Simulation summary

[r²SCAN+rVV10] Rb2SnBr2Cl4 (I4/mmm): closest Sn–Cl contact distance = 2.45 Å, closest Sn–Br contact distance = 2.60 Å, closest Rb–Br contact distance = 3.61 Å
[r²SCAN+U] CrV3(PO4)6 (R3): closest P–O contact distance = 1.49 Å, closest V–O contact distance = 1.81 Å, closest Cr–O contact distance = 1.95 Å
[DFT-r2SCAN] Au₂La₆O (P2₁/c, No. 14): closest La–O contact distance = 2.58 Å, closest La–Au contact distance = 3.06 Å
[r²SCAN+rVV10] CsCu2Sc3Te6 (C2/m): closest Cu–Te contact distance = 2.58 Å, closest Cu–Sc contact distance = 2.81 Å, closest Sc–Te contact distance = 2.89 Å, closest Cs–Te contact distance = 3.90 Å
[DFT-r2SCAN] Y2Ag3ZnAl4 (P-4m2): closest Ag–Al contact distance = 2.48 Å, closest Zn–Al contact distance = 2.57 Å, closest Y–Al contact distance = 3.24 Å
[DFT-r2SCAN] PtCsAtO₆ (P312, No. 149): closest Pt–O contact distance = 1.99 Å, closest At–O contact distance = 2.06 Å, closest Cs–O contact distance = 3.04 Å
[DFT-r2SCAN] Y2Co2Te (P63/mmc): Co–Co nearest-neighbor distance = 2.31 Å, closest Y–Co contact distance = 2.93 Å, closest Y–Te contact distance = 3.16 Å
[DFT-r2SCAN] MoNb₄Ta₂ (P-1, No. 2): closest Ta–Mo contact distance = 2.75 Å, Nb–Nb nearest-neighbor distance = 2.76 Å
[DFT-r2SCAN] AuK₂CsO₂ (Pnma, No. 62): closest Au–O contact distance = 2.01 Å, closest K–O contact distance = 2.72 Å, closest Cs–O contact distance = 2.74 Å
[DFT-r2SCAN] AgHgGe2O6 (C2/c): closest Ge–O contact distance = 1.75 Å, closest Hg–O contact distance = 2.06 Å, closest Ag–O contact distance = 2.09 Å
[DFT-r2SCAN] CuPt₄Ca₂Sb₃ (P-4m2, No. 115): closest Pt–Sb contact distance = 2.55 Å, closest Pt–Cu contact distance = 2.59 Å, closest Ca–Cu contact distance = 3.42 Å
[DFT-r2SCAN] PdCo₄Sc₅ (P4/mmm, No. 123): closest Sc–Co contact distance = 2.69 Å, closest Sc–Pd contact distance = 2.83 Å
[DFT-r2SCAN] GaPt₃Sr₃ (C2/m, No. 12): closest Pt–Ga contact distance = 2.54 Å, Pt–Pt nearest-neighbor distance = 2.74 Å, closest Sr–Pt contact distance = 3.11 Å
[r²SCAN+rVV10] KUTaS6 (P312): closest Ta–S contact distance = 2.44 Å, closest U–S contact distance = 2.54 Å, closest K–S contact distance = 3.14 Å
[DFT-r2SCAN] Ba (Fddd, No. 70): Ba–Ba nearest-neighbor distance = 4.32 Å
[DFT-r2SCAN] Ga₃In₂Y₃O₁₂ garnet: closest Ga–O contact distance = 1.85 Å, closest In–O contact distance = 2.15 Å, closest Y–O contact distance = 2.38 Å